When WCo$_2$ (space group Fd$\bar{3}$m, cubic) is calculated with DFT-PBEsol, the net moment is 0.14 μB/atom.
When the (0 1 0) surface plane of scandium sesquitelluride (Sc$_2$Te$_3$) (space group C2/m, monoclinic) (6.1 Å thick film) is calculated with PET-MAD-S 1.6 (machine-learned potential), the surface energy is 0.40 J/m2.
We ran PET-OMat-S (machine-learned potential) on KRbTiBrCl$_5$ (space group Imm2, orthorhombic) and found that its energy of formation is -1.92 eV/atom.
We ran MACE-MPA-0 (machine-learned potential) on NbVAl$_2$ (space group P4/mmm, tetragonal) (remark: doubtful: the cell is unstable against strain in DFT) and found that its bulk modulus is 169 GPa.
We ran SevenNet-l3i5 (machine-learned potential) on Ta2Fe3Ga (space group P63/mmc) and found that its volume is 13.6 Å³/atom.
We ran DFT-PBEsol on Hf5MnFe4 (space group P4/mmm) and found that its elastic constant C13 is 97.86 GPa, its elastic constant C33 is 357.1 GPa, its elastic constant C44 is 65.11 GPa, its Poisson's ratio (Hill average) is 0.299, its longitudinal speed of sound in a polycrystal is 4.781 km/s and its transverse speed of sound in a polycrystal is 2.559 km/s.
When the (10$\bar{1}$0) surface plane of Sc$_4$Rh$_2$CuZn (space group R$\bar{3}$m, rhombohedral) (3.9 Å thick film) is calculated with hybrid DFT (HSE06), the density of states within about 0.2 eV of the Fermi level is 0.543 states/eV per atom.
We ran DFT (r2SCAN) on the (1 1 0) surface plane of dipotassium peroxide (KO) (space group Cmce, orthorhombic) (7.2 Å thick film) and found that its surface energy is 0.42 J/m2.
We ran hybrid DFT (HSE06) on the (010) surface of Sr2InNbO6 (space group P21/c) (5.8 Å film) and found that its surface energy is 0.96 J/m2.
We ran DFT (r2SCAN) on the (11$\bar{2}$0) surface plane of ScAg$_2$InO$_4$ (space group P$\bar{3}$m1, trigonal) (8.1 Å thick film) and found that its electron affinity is 3.81 eV.
We ran DFT (LDA) on Cs$_2$AuMnBr$_6$ (space group I4/mmm, tetragonal) and found that its largest spin moment on one atom is 3.788 μB.
We ran hybrid DFT (HSE06) on Cu$_6$BiSbTe$_8$ (space group Amm2, orthorhombic) and found that its density of states within about 0.4 eV of the Fermi level is 0.261 states/eV per atom.
We ran SCAN+rVV10 on the (1 0 0) surface plane of AgCuZn$_2$ (space group I$\bar{4}$m2, tetragonal) (9.3 Å thick film) (remark: doubtful) and found that its density of states within about 0.2 eV of the Fermi level is 0.311 states/eV per atom.
When the Hf$_\text{Mo}$ defect in wolframite-type magnesium molybdate (1/4 substitution) is calculated with DFT (r2SCAN) (remark: doubtful), the substitution energy is 0.48 eV.
When MgNiAu$_6$ (space group P4/mmm, tetragonal) is calculated with DFT-PBEsol, the density of states within about 0.4 eV of the Fermi level is 0.481 states/eV per atom.
We ran hybrid DFT (HSE06) on Cs$_4$Cu$_3$AgO$_4$ (space group Fmm2, orthorhombic) and found that its elastic Debye temperature is 152.3 K.